Computed values

We ran r2SCAN on trigonal Ca2Mg12Al7 (P-3, No. 147) and found that its volume-normalised absorption cross-section of a small spherical particle in water over 400–700 nm is 8.0 μm²/μm³ and its volume-normalised absorption cross-section of a small spherical particle in water over 700–1350 nm is 2.7 μm²/μm³.